Computed values

- rhombohedral BaCeO₃ in No. 167, holes: HSE06 with spin–orbit coupling maximum power factor per unit relaxation time (PF/τ) for Seebeck magnitudes ≥ 100 μV/K at 300 K 11 ×10¹⁰ W/(m K² s)
- Sr₃GeN₃ in No. 148, holes: r2SCAN with spin–orbit coupling (remark: The undoped crystal's own electrons and holes change the coefficient by 10 μV/K or more up to 10¹⁹ per cm³ at 600 K and up to 10²⁰ at 900 K, and the second set's often at heavier doping and lower temperature too. Those values, of which some even have their sign reversed, hang on the gap, and on giving electrons and holes the same relaxation time. r2SCAN usually makes a gap too narrow. HSE06 gives these bands a gap of 0.79 eV) maximum power factor divided by relaxation time at 300 K 12 ×10¹⁰ W/(m K² s), maximum power factor divided by relaxation time at 600 K 24 ×10¹⁰ W/(m K² s), maximum power factor divided by relaxation time at 900 K 29 ×10¹⁰ W/(m K² s)
- SrHfO3 in R-3c, electrons: r2SCAN with spin–orbit coupling maximum power factor per unit relaxation time (PF/τ) for Seebeck magnitudes ≥ 100 μV/K at 300 K 7.4 ×10¹⁰ W/(m K² s), maximum power factor per unit relaxation time (PF/τ) for Seebeck magnitudes ≥ 100 μV/K at 600 K 30 ×10¹⁰ W/(m K² s)
- Zn4TeSe3 in P-43m, holes: HSE06 with spin–orbit coupling maximum power factor divided by relaxation time at 300 K 6.3 ×10¹⁰ W/(m K² s), maximum power factor divided by relaxation time at 600 K 19 ×10¹⁰ W/(m K² s), maximum power factor divided by relaxation time at 900 K 41 ×10¹⁰ W/(m K² s)
- Ga₄As₃P in No. 215, holes: r2SCAN with spin–orbit coupling maximum power factor per unit relaxation time (PF/τ) for Seebeck magnitudes ≥ 100 μV/K at 300 K 7.0 ×10¹⁰ W/(m K² s), maximum power factor per unit relaxation time (PF/τ) for Seebeck magnitudes ≥ 100 μV/K at 600 K 32 ×10¹⁰ W/(m K² s)
- Mg(BF₄)₂ in No. 12, holes: r2SCAN with spin–orbit coupling (remark: The holes are so heavy that they may hop rather than move in bands, which the calculation assumes) maximum power factor divided by relaxation time at 300 K 10 ×10¹⁰ W/(m K² s), maximum power factor divided by relaxation time at 600 K 12 ×10¹⁰ W/(m K² s), maximum power factor divided by relaxation time at 900 K 12 ×10¹⁰ W/(m K² s)
- Ba₃Ti₂O₇ in No. 42, n-type conduction: HSE06 with spin–orbit coupling maximum power factor divided by relaxation time at 300 K 10 ×10¹⁰ W/(m K² s), maximum power factor divided by relaxation time at 600 K 22 ×10¹⁰ W/(m K² s), maximum power factor divided by relaxation time at 900 K 34 ×10¹⁰ W/(m K² s)
- Heusler YPd₂Bi, holes: HSE06 with spin–orbit coupling maximum power factor divided by relaxation time at 300 K 11 ×10¹⁰ W/(m K² s), maximum power factor divided by relaxation time at 600 K 26 ×10¹⁰ W/(m K² s), maximum power factor divided by relaxation time at 900 K 32 ×10¹⁰ W/(m K² s)